{"formula": "ZrSiO4", "sg": "I41/amd", "case": "As-on-Si substitution (AsSi), 1 in 6", "xc": "r2SCAN0", "remark": "doubtful: the run may have ended in a false, metastable or unconverged electronic or spin state", "calculated maximum bandgap in the neighbourhood of the Fermi energy [eV]": 3.851, "calculated gap between the highest occupied and lowest unoccupied levels [eV]": 0.000, "total spin moment per cell [Bohr magnetons]": 0.500, "maximum local spin moment [Bohr magnetons]": 0.102, "expt.": "undoped ZrSiO4 (body-centred tetragonal, I41/amd): band gap = 6.5 eV (approximate experimental value)"}
{"formula": "In2AlGaS4", "sg": "C2", "xc": "PBEsol", "compression modulus [GPa]": 24}
{"formula": "WMo3Se7Te", "sg": "Pm", "xc": "HSEsol", "calculated maximum bandgap in the neighbourhood of the Fermi energy [eV]": 1.246, "calculated gap between the highest occupied and lowest unoccupied levels [eV]": 1.246}
{"formula": "PtNi3", "sg": "C2/m", "case": "(010) surface, 7.8 Å film", "xc": "mBEEF", "magnetic moment per atom [μB per atom]": 0.7}
{"formula": "Y6CSe3S2", "sg": "C2/m", "case": "(010) surface, 17.4 Å film", "xc": "PBEsol", "surface formation energy [J/m²]": 1.0}
{"formula": "SrAu2Ge2", "sg": "P4/nmm", "xc": "HSE06", "DOS within ~0.2 eV of E_F [states/eV per atom]": 0.359}
{"formula": "CrVO4-type InPO4", "sg": "Cmcm", "case": "Pb-on-In substitution (PbIn), 1 in 8", "xc": "r2SCAN", "total spin moment per cell [Bohr magnetons]": 1, "maximum local spin moment [Bohr magnetons]": 0.216}
{"formula": "Pt", "sg": "I4/mmm", "case": "Be at a substitutional site (BePt), 1 in 36", "xc": "r2SCAN", "DOS within ~0.4 eV of E_F [states/eV per atom]": 1.321}